Within ωB97M-V//ωB97X-D3(BJ), Rh(hfac)(CO)₂ + Si₂H₆ → Rh(SiH₃)₂(hfac)(CO)₂ (gas phase, oxidative addition) (hfac: hexafluoroacetylacetonate) (remark: this method missed its lab check on activation energies) is found to have an enthalpy of activation at 298 K (singlet pathway, from separated reactants) of 65.9 kJ/mol. Zn diffusion via vacancies in TaN [P-62m, no. 189] (Ta-site species + V_Ta pair, chemical-potential range cut off by elemental precipitation or spontaneous vacancies, stability against other compounds not imposed) was studied in PBEsol on r2SCAN geometries (remark: the same calculation in r2SCAN missed its lab check; may not be converged with the cell's size; diffusion in real samples may be far faster), where its activation energy for diffusion including vacancy formation in the tantalum-rich limit equals 7.28 eV and its activation energy for diffusion including vacancy formation in the nitrogen-rich limit equals 4.59 eV. A Ca–In defect pair (Ca_Ga–In_Ga) in β-Ga₂O₃ (charge +1, spin 1, on the Ga site with 6 O at a mean 2.00 Å and the Ga site with 6 O at a mean 2.00 Å, about C1 symmetry, nucleus: Ga with 6 O at 1.93 to 2.07 Å, 5.26 Å from the atom with the most spin) was studied in PBEsol on HSE06 geometries, where its CQ(⁶⁹Ga) equals 11.3 MHz and its integrated spin magnetization in the atom's Voronoi volume equals -0.004 electrons. Within RPBE, MnP-type NiSi with Ti substituted on Si sites at the (101) twin boundary (areal solute density 1/1.01 nm⁻²) (remark: not checked against measurements; the fracture surfaces are metastable) is found to have a Rice-Wang ΔW_sep per solute, most favorable free-surface site on either side of the fracture (< 0 embrittling) of 0.21 eV. Cu-on-Ga substitutional defect near the amorphous Al₂O₃/amorphous InGa₃Zn₂O₈ heterointerface (site in the amorphous InGa₃Zn₂O₈ film, 0.4 Å off interface 1, CN = 4 (O)) was studied in hybrid DFT (HSE06) (remark: one site in one model; the glass itself may hold the carrier; not converged with the cell's size), where its defect level (-1/-2) above EV of a-InGa₃Zn₂O₈ equals 2.75 eV, its (-1/-2) charge transition level below the CBM of amorphous InGa₃Zn₂O₈ equals 0.11 eV, its defect level (-1/-2) above EV of a-Al₂O₃ equals 2.49 eV and its (-1/-2) charge transition level below the CBM of amorphous Al₂O₃ equals 2.95 eV. The etch step (*O)Si(OH)3 + H2O(g) + H2O(g) → *OH + H2O(g) + Si(OH)4(g) (H2O breaking the last Si-O back bond, with a second H2O as the proton's relay; once the site has reacted with 2 H2O) on hydroxylated α-quartz SiO₂(10-10) with 7.6 vicinal silanols nm⁻² (supercell cross-section 1.31 nm²) was studied in HSE06-D3(BJ)//r2SCAN+rVV10 with a CCSD(T) cluster correction (remark: not checked against measurements; other bonds change too), where its ΔE_rxn with reactants and products at infinite separation equals 1.00 eV and its ΔE (separated reactants → adsorbed products) equals -0.69 eV. Within r2SCAN ΔSCF on HSE06 geometries, a Zn atom (bonded to 4 O at 1.97 to 2.18 Å; 4.5 Å from the defect's centre; 0.9 Å into the amorphous InGaZnO4 from the interface) at an O vacancy with 2 N in place of 2 O beside it (charge +6; 4.0 Å into the amorphous InGaZnO4 from the interface) in a stack of amorphous InGaZnO₄ with an amorphous SiO₂ overlayer (model #2) (remark: atoms' shifts narrowly missed their lab check; one small model of the interface; includes a wider rearrangement of the stack; an unsure alignment; atoms move off their sites; the defect has rebonded away from its first site) is found to have an EB − ⟨EB⟩ for Zn 2p (average taken inside the amorphous InGaZnO₄ without the defect) of 2.02 eV. A surface W atom (bonded to 10 W, and to O of the adsorbate; 0.1 Å above the adsorbate-free surface's top heavy atom) beside intact adsorbed RuCpEt(CO)2 on clean W(110) surface (coverage = 0.88/nm2) was studied in r2SCAN ΔSCF on r2SCAN+rVV10 geometries (remark: its lab check passed, but had no case like this), where its BE(W 4f7/2) relative to the Fermi edge with single-line experimental calibration equals 31.41 eV, its tungsten 4f7/2 core-electron binding energy shift (ΔCEBE) from the same level in the substrate equals 0.02 eV, its W 4f7/2 CLS in the initial-state approximation, relative to the substrate peak equals 0.21 eV and its relaxation contribution to the W 4f7/2 chemical shift with respect to the substrate peak equals -0.19 eV. Within HSE06-D3(BJ) on r2SCAN+rVV10 geometries, monolayer HfSe2 on a polar monolayer of α-In2Se3-type In2S3 (1×1 on 1×1 cells, the polar layer strained to fit, as the polar layer's dipole switches from away from HfSe2 to toward it) (remark: not checked against measurements) is found to have a Δ[φ(vacuum above) − φ(vacuum below)] of 3.438 V. W on Si's site in 3C-SiC [F-43m] (net spin 0 μB at charge +2 and 1 μB at charge +1) was studied in HISS (remark: from an extrapolated curve; such barriers missed their lab check, and real ones can be far lower), where its Eb,n (classical, CC diagram, q = +2 before capture) equals 0.98 eV. Within r2SCAN+rVV10//rev-vdW-DF2, the surface step TiBr₄* + Al* → TiBr₃* + AlBr* on the Al-terminated Al₃Ti(110) surface carrying 17.1 preadsorbed Al per nm² (cell cross-section 1.4 nm^2) (remark: the same calculation in rev-vdW-DF2 missed its lab check on clean surfaces' barriers; the surface itself rearranges; the layer rearranges into a higher form than its reference, and a lower one may exist; the path may rise further; only an estimate, as no saddle converged) is found to have a ΔE‡ from the separately adsorbed reactants of 0.06 eV. The 48 Ga atoms in amorphous gallium zinc oxide with an atomic Ga:Zn ratio of 2:1 (pristine, quenched model 7) was studied in DFT (r2SCAN) (remark: not checked against measurements; a learned potential made the glass), where its average initial-state chemical shift in Ga 1s binding energy for the 42 sites that are 4-fold coordinated by oxygen, referenced to the mean over all gallium sites equals 0.02 eV and its average initial-state chemical shift in Ga 1s binding energy for the 6 sites that are 5-fold coordinated by oxygen, referenced to the mean over all gallium sites equals -0.14 eV. Within DFT (r2SCAN), Ar at a vacancy trap on the C sublattice of TiC [Fm-3m, no. 225] (Ar coordination: 6 Ti + 12 C) is found to have a closest Ar-Ti contact of 2.42 Å, a closest Ar-C contact of 3.05 Å and a distance from Ar to the nearest ideal C lattice site (vacant) of 0.00 Å. Within r2SCAN+rVV10, rock salt GaN with Zn on 6.25% of the cation sites and W on 2.08% of the cation sites (stress-free, one quasi-random Ga44Zn3WN48 cell) (remark: this method missed its lab check) is found to have a total energy difference with respect to the wurtzite phase of 817.8 meV per formula unit. Within DFT (r2SCAN), Y on W's site in WN [Pm-3m] is found to have a partial charge on yttrium from Bader analysis of 1.73 e, a local magnetic moment on Y of 0 μ_B, a defect relaxation volume of 9.0 Å³ and a closest Y-N contact of 2.20 Å. A Ga atom (bonded to 4 O; 2.81 Å from the defect) at an O vacancy holding two H (charge +2; as one H on metal and a hydroxyl; the missing O was bonded to 3 Ga; nearest metals Ga at 1.5 Å, Zn at 2.9 Å, Ga at 3.0 Å, Ga at 3.0 Å and Ga at 3.0 Å) in non-crystalline In–Ga–Zn oxide with [In]:[Ga]:[Zn] = 1:4:1 was studied in HSE06 on r2SCAN geometries (remark: such values missed their lab check; a learned potential made the glass; includes a lasting rearrangement of the glass), where its ⁷¹Ga NMR quadrupolar coupling parameter C_Q equals 17.6 MHz. Within BEEF-vdW on rescaled rev-vdW-DF2 geometries, subsurface interstitial O under the Ru(10-10) surface (the most weakly bound atom of an adsorbed layer of 14.4 O atoms/nm² (10 per cell), with the others left on the surface, most stable site 2.15 to 4.3 Å deep) (remark: the same calculation in rev-vdW-DF2 missed its lab check on pure metals; reference state: metastable, as a structure with a displaced host atom lies lower) is found to have an energy relative to the O adatom of 0.89 eV. H absorbed interstitially just under the (111) surface of Pt (least tightly bound of 5 adsorbed H per cell (10.6 per nm²), incorporated at its most favorable site 2.15 to 4.3 Å into the slab, with the others kept on the surface) was studied in rev-vdW-DF2, where its maximum displacement of a substrate atom due to all H atoms in the supercell equals 0.15 Å and its host-lattice strain energy per cell due to all H atoms equals 0.43 eV. An O atom (bonded to 2 Ga and 1 Zn; 3.87 Å from the defect) at an O vacancy with one H 4.2 Å away (charge -1; as H on metal; the missing O was bonded to 2 In and 2 Ga; the metals nearest to the vacant site are In at 1.6 Å, Zn at 1.8 Å, Ga at 1.9 Å, Ga at 3.1 Å and Ga at 3.6 Å) in non-crystalline In–Ga–Zn oxide with [In]:[Ga]:[Zn] = 2:3:1 was studied in DFT (r2SCAN) (remark: not checked against measurements; a learned potential made the glass; it may ionize in a larger cell; metals trap two of the electrons, and in HSE06 such forms are almost never as stable as charge +1; without the cell's charged background, about 0.2 eV higher per unit of positive charge; with the core hole its sign may differ), where its O 1s XPS binding energy shift (initial-state approximation) referenced to the mean of all O sites in the defect-free film equals 0.35 eV and its O 1s binding energy shift without final-state effects, relative to the same atom in the absence of the defect equals 0.07 eV. the reaction Mo(CH3NCH2)(N(CH3)2)* → Mo(N(CH3)2)* + CH3NCH2* on Si-terminated Mo5Si3(110) was studied in RPBE//rev-vdW-DF2, where its ETS − EIS, with the adsorbed reactant as initial state equals 0.97 eV. Within DD-PBE0 on HSE06 geometries, Ca on Ga's site next to a vacancy of N in wurtzite GaN [P63mc] (charge +1, spin 1/2, about Cs symmetry, nucleus: Ga with 4 N at 1.92 to 1.99 Å, 5.31 Å from the atom with the most spin, mean of 2 alike) (remark: rough, as it's sensitive to the k-mesh; the isotropic part lacks core polarization) is found to have a Fermi contact term for ⁶⁹Ga of 22.7 MHz and a dipolar hyperfine coupling T(⁶⁹Ga) (A∥ = A_iso + 2T) of 1.57 MHz. Within r2SCAN on r2SCAN+rVV10 geometries, a polar o-phase (Pca21) ZrO₂ (101) film with 8 layers of metal ions and vacuum on both sides (polarization along c, fluorine substituted for oxygen 2:1 on both surfaces, 3 O replaced per surface per 37 Å² cell) (remark: not checked against measurements; it may have no barrier to the lower form; only metastable) is found to have a vacuum level offset ΔE_vac (positive polar face minus negative polar face) of -1.28 eV. Within detailed balance with unit sticking on r2SCAN+rVV10//rev-vdW-DF2, Al(CH3CH(CH2)CH3)2(CH3) adsorbed on Al-terminated D023-ZrAl3(110) (remark: the same calculation in rev-vdW-DF2 missed its lab check on binding energies; some starts fell apart, so it may be short-lived) is found to have a log₁₀ of the desorption rate coefficient in s⁻¹ at 200 °C of 3.1, a log₁₀ of the desorption rate coefficient in s⁻¹ at 300 °C of 6.0 and a log₁₀ of the desorption rate coefficient in s⁻¹ at 400 °C of 8.0. Within DFT (PBEsol), the band of the scissor of CH2 bonded to C and Ir (mixed with the antisymmetric deformation of CH3 bonded to C; one mode per cell) at the reacting site before the step Et* + H* → C2H6 (earlier: C2H6 dissociates at a bond to H) on clean Ir(111) surface (supercell cross-section 1.0 nm²) (remark: not checked against measurements) is found to have an IIR per cell (E ⊥ surface) of 2.0 km/mol. the RhAl/Al₀.₆₇Sc₀.₃₃N/RhAl stack in short circuit ((0001)-oriented wurtzite film, Rh-terminated (001) electrodes) (8 cation planes thick, ordered alloy with zigzag chains of the rarer cation, CsCl-type RhAl strained to fit the film, abrupt single-domain model, polarized from bottom to top, with one N moved from the film's outermost layer into the electrode at the top interface, one per 83 Å², neutral cell, planes counted from the interface that the polarization points away from) was studied in r2SCAN+rVV10 (remark: not checked against measurements; the electrode is strained by up to 5.3%), where its ΔE_band relative to EF at cation plane no. 1 (defective − defect-free) equals 0.02 eV, its ΔE_band relative to EF at cation plane no. 2 (defective − defect-free) equals 0.02 eV, its ΔE_band relative to EF at cation plane no. 3 (defective − defect-free) equals 0.04 eV, its ΔE_band relative to EF at cation plane no. 4 (defective − defect-free) equals 0.06 eV, its ΔE_band relative to EF at cation plane no. 5 (defective − defect-free) equals 0.07 eV and its ΔE_band relative to EF at cation plane no. 6 (defective − defect-free) equals 0.10 eV. A surface Cu atom (bonded to H and 8 Cu, and to Si of the adsorbate; 0.1 Å above the adsorbate-free surface's top heavy atom; one of 2 alike) beside intact adsorbed SiH4 on clean Cu(100) surface (coverage = 0.99/nm2) was studied in r2SCAN+rVV10 (remark: at best metastable, as a reacted form is lower), where its length of the Cu–H bond equals 1.61 Å, its smallest bond length d(Cu–Cu) equals 2.51 Å, its largest bonded Cu–Cu distance equals 2.56 Å and its distance from surface Cu to the bonded Si atom of the adsorbate equals 2.35 Å. A Hf–Zn defect pair (Hf_Al–Zn_Al) in alpha-Al₂O₃ [R-3c, no. 167] (charge -1, spin 1/2, about C1 symmetry, nucleus: Zn with 6 O at 1.91 to 2.25 Å, part of the defect, 2.82 Å from the atom with the most spin) was studied in PBEsol on HSE06 geometries, where its quadrupole coupling constant of ⁶⁷Zn equals 17.5 MHz and its integrated spin magnetization in the atom's Voronoi volume equals 0.013 electrons. Within PBEsol ΔSCF on r2SCAN+rVV10 geometries, a C atom (in C9H24N3Zr; bonded to 3 H and N; one of 3 alike) of the adsorbed product of the step O-H* + Zr(NEtMe)4 → O-Zr(NEtMe)3* + HNEtMe on hydroxylated hexagonal La2O3(0001), with 10.0 OH per nm² (coverage 0.83 per nm²) (remark: not checked against measurements; one of several forms of this termination; the surface is metastable, as it has a lower form; the product may have lower forms; a little less sure, as it converged slowly) is found to have a shift in C 1s binding energy from C bonded to 3 H and N in gas-phase Zr(NEtMe)4 (mean over 4 atoms) of -1.51 eV. A Ti-for-Ta substitution (Ti_Ta) in B-Ta₂O₅ [C2/c, no. 15] (atoms exchanged with reservoirs of the pure elements) was studied in hybrid DFT (HSE06) (remark: a hybrid suits this metal reservoir poorly; not checked against measurements), where its defect formation energy ΔHD,q (q = +1, EF = EV) equals 0.96 eV. Within DD-PBE0 on HSE06 geometries, a Ga–N defect pair (Ga_In–N_O) in bixbyite In₂O₃ (defect charge 0, S = 1/2, In position (6 × O, d_avg = 2.19 Å), ~C1 point symmetry) is found to have a total spin-up minus spin-down population of the Ga atoms of -0.01 electrons, a total spin-up minus spin-down population of the In atoms of 0.00 electrons, a total spin-up minus spin-down population of the N atoms of 0.84 electrons and a total spin-up minus spin-down population of the O atoms of 0.17 electrons. Within DFT (r2SCAN), an O atom (bonded to 3 In; 3.98 Å from the defect) at interstitial H (charge -1; as a hydroxyl; nearest metals Zn at 2.5 Å, In at 2.6 Å, In at 2.6 Å, In at 2.7 Å and In at 3.1 Å) in amorphous indium zinc oxide with an atomic In:Zn ratio of 5:1 (remark: such values missed their lab check; a learned potential made the glass; it may ionize in a larger cell; metals trap two of the electrons, and in HSE06 such forms are almost never as stable as charge +1; includes a lasting rearrangement of the glass) is found to have a nuclear quadrupole coupling constant C_Q of ¹⁷O of 5.26 MHz and an asymmetry parameter of the nuclear quadrupole interaction of 0.34. the reaction Si₂H₆* → SiH₃SiH₂* + H* on Si-terminated NiSi₂(111) precovered with 7.8 CO per nm² (cell cross-section 1.15 nm^2) was studied in optB88-vdW//rev-vdW-DF2 (remark: the same calculation in rev-vdW-DF2 missed its lab check on clean surfaces' barriers; the surface itself rearranges; the layer rearranges into a lower form than its reference; the layer has a lower arrangement that the search missed; counts from the reactant's rearranged layer; the top may be too high, as its layer is in a higher form than the reactant's; the layer is metastable; only an estimate, as no saddle converged), where its ETS − EIS, with the adsorbed reactant as initial state equals 0.58 eV.